Simulation summary

[BEEF-vdW on rev-vdW-DF2 geometries] clean wz-ZnO(101̄0) surface, ordered monolayer of the carboxylic acid C3H6O2 (R-COOH → RCOO* + H*, R = ethyl, H* on a surface anion) (remark: not checked against measurements; a small difference, which magnifies errors): incremental reaction energy per added molecule (2.98 → 3.98 nm⁻², negative if exothermic) = -1.3 eV, incremental reaction energy per added molecule (3.98 → 4.47 nm⁻², negative if exothermic) = -0.8 eV
[optB88-vdW on rev-vdW-DF2 geometries] pristine (100) face of TiN, ordered monolayer of the sulfonic acid C10H5F17O3S (R-SO3H → RSO3* + ½ H2, R = 1H,1H,2H,2H-perfluorodecyl) (remark: not checked against measurements; a small difference, which magnifies errors): incremental reaction energy per added molecule (2.80 → 3.20 nm⁻², negative if exothermic) = -3.9 eV, incremental reaction energy per added molecule (3.20 → 3.74 nm⁻², negative if exothermic) = -4.4 eV
[r2SCAN+rVV10 on rev-vdW-DF2 geometries] bare m-HfO₂(001) surface, ordered monolayer of the phosphonic acid C7H9O3P (R-PO(OH)2 → RPO3H* + H*, R = benzyl, H* on a surface anion) (remark: not checked against measurements; the surface may rebuild to a lower form; a small difference, which magnifies errors; at one density or more, includes a rearrangement of the surface; at one density or more, protons moved, so the layer isn't quite the equation's product): incremental reaction energy per added molecule (2.53 → 3.79 nm⁻², negative if exothermic) = -2.9 eV
[BEEF-vdW on rev-vdW-DF2 geometries] bare tetragonal SrTiO3(001), TiO2-ended, ordered monolayer of the phosphonic acid C6H7O3P (R-PO(OH)2 → RPO3H* + H*, R = phenyl, H* on a surface anion) (remark: not checked against measurements; a small difference, which magnifies errors): incremental reaction energy per added molecule (2.20 → 3.30 nm⁻², negative if exothermic) = -2.9 eV
[r2SCAN+rVV10 on rev-vdW-DF2 geometries] bare rutile TiO2(110), ordered monolayer of the phosphonic acid C11H23O3P (R-PO(OH)2 → RPO3H* + H*, R = undec-10-enyl, H* on a surface anion) (remark: not checked against measurements; sensitive to the slab's thickness; a small difference, which magnifies errors; at one density or more, not every molecule is bonded to the surface; at one density or more, protons moved, so the layer isn't quite the equation's product): incremental reaction energy per added molecule (3.49 → 5.23 nm⁻², negative if exothermic) = -1.8 eV
[BEEF-vdW on rev-vdW-DF2 geometries] pristine (110) face of RuO₂, ordered monolayer of the amine C4H11N (R-NH2 → RNH2*, R = butyl) (remark: not checked against measurements; r2SCAN+rVV10's magnetism here may be an artefact; a small difference, which magnifies errors; at one density or more, without spin, though the layer may be magnetic): incremental reaction energy per added molecule (2.55 → 3.40 nm⁻², negative if exothermic) = -1.2 eV, incremental reaction energy per added molecule (3.40 → 5.10 nm⁻², negative if exothermic) = -0.1 eV
[optB88-vdW on rev-vdW-DF2 geometries] adsorbate-free Ag(111) surface, ordered monolayer of the carboxylic acid C11H5F17O2 (R-COOH → RCOO* + ½ H2, R = 1H,1H,2H,2H-perfluorodecyl) (remark: not checked against measurements; a small difference, which magnifies errors): incremental reaction energy per added molecule (2.32 → 2.78 nm⁻², negative if exothermic) = -1.6 eV, incremental reaction energy per added molecule (2.78 → 3.47 nm⁻², negative if exothermic) = -1.9 eV
[BEEF-vdW on rev-vdW-DF2 geometries] pristine (101̄0) face of GaN, ordered monolayer of the carboxylic acid C7HF5O2 (R-COOH → RCOO* + H*, R = pentafluorophenyl, H* on a surface anion) (remark: not checked against measurements; a small difference, which magnifies errors): incremental reaction energy per added molecule (2.43 → 3.04 nm⁻², negative if exothermic) = -4.0 eV, incremental reaction energy per added molecule (3.04 → 4.06 nm⁻², negative if exothermic) = -2.8 eV
[optB88-vdW on rev-vdW-DF2 geometries] bare Ir(111), ordered monolayer of C6H6O (R-OH → RO* + ½ H2, R = phenyl) (remark: not checked against measurements; a thicker slab probably binds a little more strongly; a small difference, which magnifies errors; at one density or more, a ring has leant over, and binds through its carbons): incremental reaction energy per added molecule (3.93 → 4.49 nm⁻², negative if exothermic) = 2.7 eV
[BEEF-vdW on rev-vdW-DF2 geometries] adsorbate-free Ta(110) surface, ordered monolayer of the phosphonic acid C11H26NO3P (R-PO(OH)2 → RPO3H* + ½ H2, R = 11-aminoundecyl) (remark: not checked against measurements; a small difference, which magnifies errors): incremental reaction energy per added molecule (3.72 → 4.35 nm⁻², negative if exothermic) = -4.1 eV, incremental reaction energy per added molecule (4.35 → 5.21 nm⁻², negative if exothermic) = -0.9 eV
[r2SCAN+rVV10 on rev-vdW-DF2 geometries] H-terminated Ge(111) (one H per surface Ge atom), ordered monolayer of the alkyne C20H38 (Ge-H* + R-C≡CH → Ge-CH=CHR*, R = octadecyl) (remark: not checked against measurements; a small difference, which magnifies errors): incremental reaction energy per added molecule (3.61 → 4.81 nm⁻², negative if exothermic) = -3.8 eV
[BEEF-vdW on rev-vdW-DF2 geometries] bare W(110), ordered monolayer of the sulfonic acid C18H38O3S (R-SO3H → RSO3* + ½ H2, R = octadecyl) (remark: not checked against measurements; a small difference, which magnifies errors): incremental reaction energy per added molecule (3.54 → 4.04 nm⁻², negative if exothermic) = -2.4 eV, incremental reaction energy per added molecule (4.04 → 4.72 nm⁻², negative if exothermic) = -4.4 eV